[DFT-PBEsol] a single Zn adatom on W(211) (remark: the same calculation in r2SCAN+rVV10 missed its lab check on barriers): lowest-barrier direction's hop activation energy = 0.337 eV, hopping barrier in the direction with the second-lowest diffusion barrier = 0.981 eV
[r2SCAN+rVV10] a single Au adatom on Al(110) (remark: this method missed its lab check on barriers): lowest-barrier direction's hop activation energy = 0.687 eV, hopping barrier in the direction with the second-lowest diffusion barrier = 1.041 eV, barrier for replacement of a surface-layer atom by the adatom (exchange process) = 0.466 eV
[rev-vdW-DF2] Ti adatom on bare InP(110) (remark: the same calculation in r2SCAN+rVV10 missed its lab check on barriers; the adatom is metastable, as it's lower once it enters or rearranges the surface; it lies within the top layers, so is no ordinary adatom; assumes that the spin changes freely along the path): lowest-barrier direction's hop activation energy = 1.393 eV, hopping barrier in the direction with the second-lowest diffusion barrier = 2.387 eV
[RPBE] a single W adatom on Cu(111) with Pd in a quarter of its top layer (remark: not checked against measurements; the added element's arrangement is assumed): lowest-barrier direction's hop activation energy = 0.103 eV
[HSE06//r2SCAN+rVV10] isolated Hf atom adsorbed on the basal plane of single-layer 1T-SnS2 (remark: the same calculation in r2SCAN+rVV10 missed its lab check on barriers; the program warned about an electronic state; may depend on the cell and k-mesh): lowest-barrier direction's hop activation energy = 0.442 eV
[DFT-PBEsol] adsorbed Ag monomer on Rh(111) stretched biaxially by 3% (remark: not checked against measurements): lowest-barrier direction's hop activation energy = 0.100 eV
[r2SCAN+rVV10] a single Zn adatom on Pd(111) (remark: this method missed its lab check on barriers; the slab's magnetism may be an artefact): lowest-barrier direction's hop activation energy = 0.131 eV
[RPBE] a single Mn adatom on Ir(110) (remark: the same calculation in r2SCAN+rVV10 missed its lab check on barriers): lowest-barrier direction's hop activation energy = 0.431 eV, hopping barrier in the direction with the second-lowest diffusion barrier = 1.128 eV, barrier for replacement of a surface-layer atom by the adatom (exchange process) = 1.042 eV